Computed values

| compound | symmetry | system | method | remark | result |
|---|---|---|---|---|---|
| Ag2Mo2O7 | P-1 | Fe on Mo's site, site 2i at 0.33 0.32 0.75 | r²SCAN with HSE06 band edges | - | E_CBM - E(−1/−2) 0.91 eV; E_CBM - E(−2/−3) 0.54 eV |
| LaCuMg2S4 (lanthanum copper magnesium sulfide) | Cmcm | - | HSE06+SOC | - | S_undoped(900 K) -492 uV/K |
| m-zirconia | - | N_O-Ca_Zr | HSE06 | Ca_Zr–N_O(+5) may not be converged | total spin moment for q = +5 0 Bohr magnetons |
| La3PdGe3 (lanthanum palladium germanide) | Imm2 | - | r²SCAN | - | formation energy from the elements -0.95 eV per atom |